DFT results

Q: What does r2SCAN+rVV10 give for C12H17PS (P1)?
A: The electron mass 4° off the c-axis is 6.6 m0, the electron effective mass at 2° from the normal to the bc plane is 14 m0 and the electron effective mass at 6° from the normal to the ac plane is 43 m0.

Task: estimate the r2SCAN+rVV10 result for C26H30N12O8 (P-1).
Answer: electron m* at 3° relative to the a axis 1.5 m0, electron mass 6° off the c-axis 5.2 m0 and effective mass of electrons normal to the (010) plane 25 m0

Task: estimate the r2SCAN+rVV10 result for Cs3NaSe2 (Ibam).
Answer: electron mass parallel to the a-axis 0.28 m0, conduction-band effective mass along b 0.34 m0 and electron mass parallel to the c-axis 0.37 m0

Q: What does DFT (r2SCAN) give for Sr7O(BO3)4 (C2/c)?
A: The conduction-band effective mass at 17° from [10−1] is 0.62 m0 and the conduction-band effective mass at 17° from [101] is 0.65 m0.